film of NiGe on BeTe(001) | DFT-r2SCAN | areal energy density of the interface: 1.20 J m⁻²
film of W on ZnSe(001) | DFT-r2SCAN | areal energy density of the interface: 2.15 J m⁻²
film of In on Ge(111) | DFT-r2SCAN | areal energy density of the interface: 0.305 J m⁻²
film of W on ZnS(110) | DFT-r2SCAN | areal energy density of the interface: 1.85 J m⁻²
film of Bi on Si(100) | DFT-r2SCAN | areal energy density of the interface: 0.647 J m⁻²
CoSi on InP(110) | DFT-r2SCAN | areal energy density of the interface: 1.61 J m⁻²
film of Pt on Ge(100) | DFT-r2SCAN | areal energy density of the interface: -2.16 J m⁻²
film of TiB2 on AlGaAs2(110) | DFT-r2SCAN | areal energy density of the interface: 2.11 J m⁻²
film of Ho on InAlAs2(001) | DFT-r2SCAN | areal energy density of the interface: -2.70 J m⁻²
film of Sc3Si5 on AlAs(110) | DFT-r2SCAN | areal energy density of the interface: 0.261 J m⁻²
film of Ta5Si3 on Si(100) | DFT-r2SCAN | areal energy density of the interface: 1.63 J m⁻²
film of Mg on BeTe(001) | DFT-r2SCAN | areal energy density of the interface: -0.505 J m⁻²
film of Ni3Ge on Ge(100) | DFT-r2SCAN | areal energy density of the interface: 0.977 J m⁻²
film of Ho on CdTe(001) | DFT-r2SCAN | areal energy density of the interface: -1.80 J m⁻²
film of Zr on Ga2AsP(001) | DFT-r2SCAN | areal energy density of the interface: -1.90 J m⁻²
film of Au on AlP(001) | DFT-r2SCAN | areal energy density of the interface: 0.507 J m⁻²